Computed values

[DFT-PBEsol] hexagonal BaNiO3 (P63mc), Be_O, 4.17% Be-doped: cell spin magnetic moment = 2 μB, largest atomic spin magnetic moment = 0.637 μB
[DFT-r2SCAN] trigonal GaAl3As3Sb (P3m1), Va_As^0 (next to 3 Al and 1 Ga), calculated in a cell of 32 atoms (remark: doubtful: the moment doesn't fit the electron count, so bands are partly filled on this k-mesh): cell spin magnetic moment = 0.889 μB, largest atomic spin magnetic moment = 0.094 μB
[HSE12s] monoclinic Cs2CaSe2 (C2/c), Va_Ca^0, calculated in a cell of 30 atoms (remark: doubtful): cell spin magnetic moment = 2 μB
[vdW-DF2] tetragonal BaLa2ZnS5 (I4/mcm), Ce_La, 1 out of 8: cell spin magnetic moment = 1 μB, largest atomic spin magnetic moment = 0.922 μB
[DFT (LDA)] AsS (P212121), neutral As interstitial, 32-atom cell: cell spin magnetic moment = 0.987 μB, largest atomic spin magnetic moment = 0.185 μB
[mTASK] trigonal ScAlN2 (P3m1), Ge_Al (site 1 of 2), 1 out of 8 (remark: doubtful: the moment doesn't fit the electron count, so bands are partly filled on this k-mesh): cell spin magnetic moment = 0.875 μB, largest atomic spin magnetic moment = 0.157 μB
[DFT-r2SCAN] orthorhombic GeSiO4 (Pmmm), Va_Si^0 (site 2 of 2), calculated in a cell of 48 atoms: cell spin magnetic moment = 3.926 μB, largest atomic spin magnetic moment = 0.439 μB
[SCAN] Bi4Ta2O11 (P-1), Cd substituting for Bi (site 3 of 4), 1 in 8: cell spin magnetic moment = 1 μB, largest atomic spin magnetic moment = 0.158 μB
[DFT-PBEsol] trigonal SrCa2Te3 (P-3m1), P_Te (next to 6 Ca), 8.33% P-doped (remark: doubtful: the moment doesn't fit the electron count, so bands are partly filled on this k-mesh): cell spin magnetic moment = 0.667 μB, largest atomic spin magnetic moment = 0.210 μB
[MS-B86bl] GaAl4NAs4 (Cm), neutral N vacancy, 50-atom cell: cell spin magnetic moment = 0.998 μB, largest atomic spin magnetic moment = 0.064 μB
[DFT (LDA)] CdZnO2 (Cm), Cu substituting for Cd (site 2 of 2), 25% Cu (remark: doubtful): cell spin magnetic moment = 0.000 μB, largest atomic spin magnetic moment = 0.000 μB
[PBEsol+SOC] rhombohedral Sb2Se2Te (R3m), Re_Sb (next to 6 Se), 12.5% Re-doped (remark: doubtful): cell spin magnetic moment = 0.246 μB, largest atomic spin magnetic moment = 0.125 μB, maximum absolute m_orb over all atomic sites = 0.021 μB
[HLE16] triclinic SnC2N2S2 (P-1), Cl_S (site 1 of 2), 1 out of 8: cell spin magnetic moment = 0.996 μB, largest atomic spin magnetic moment = 0.411 μB
[r2SCAN+rVV10] monoclinic PdSe2O5 (C2/c), In_Se, 1 out of 8: cell spin magnetic moment = 1 μB, largest atomic spin magnetic moment = 0.389 μB
[DFT-PBEsol] orthorhombic Cs4AuBr3 (Cmmm), Se_Br (site 1 of 2), 1 out of 12: cell spin magnetic moment = 1 μB
[DFT-PBEsol] Cs2SrMgBi2 (P-4m2), neutral Cs-on-Sr antisite, 24-atom cell: cell spin magnetic moment = 1 μB, largest atomic spin magnetic moment = 0.132 μB
[r2SCAN+rVV10] monoclinic MnCrF5 (C2/c), Cd_Cr, 16.7% Cd-doped: cell spin magnetic moment = 44 μB, largest atomic spin magnetic moment = 4.243 μB
[PBEsol+SOC] BeTe (F-43m), Sn substituting for Te, 1 in 27 (remark: doubtful: the moment doesn't fit the electron count, so bands are partly filled on this k-mesh): cell spin magnetic moment = 1.31 μB, largest atomic spin magnetic moment = 0.309 μB, maximum absolute m_orb over all atomic sites = 0.037 μB
[TASK] columbite TiO2, Ag_Ti, 12.5% Ag-doped: cell spin magnetic moment = 1 μB, largest atomic spin magnetic moment = 0.326 μB
[DFT-r2SCAN] tetragonal Cs4RuO4 (I4/m), Br_O, 1 out of 16 (remark: not the ground state; doubtful: the moment doesn't fit the electron count, so bands are partly filled on this k-mesh): cell spin magnetic moment = 7.789 μB, largest atomic spin magnetic moment = 1.253 μB
[optPBE-vdW] melilite Sr2CoGe2O7, Co_Sr^0, calculated in a cell of 48 atoms: cell spin magnetic moment = 15 μB, largest atomic spin magnetic moment = 2.574 μB
[DFT-HSE06] hexagonal ZnTiO3, Ga_Zn, 1 out of 8: cell spin magnetic moment = 1 μB, largest atomic spin magnetic moment = 0.117 μB
[DFT-PBEsol] c-Zr3N4, Co_Zr, 1 out of 12 (remark: doubtful): cell spin magnetic moment = 0.162 μB, largest atomic spin magnetic moment = 0.070 μB
[PBEsol+SOC] orthorhombic Na3PuO4 (Fmmm), Ce_Pu, 1 out of 4 (remark: doubtful: the moment doesn't fit the electron count, so bands are partly filled on this k-mesh): cell spin magnetic moment = 6.793 μB, largest atomic spin magnetic moment = 2.595 μB, maximum absolute m_orb over all atomic sites = 1.848 μB